Simulation summary

## W2CSi (space group P-6m2)
r2SCAN results
room-temperature resistivity: 19.9 micro-ohm cm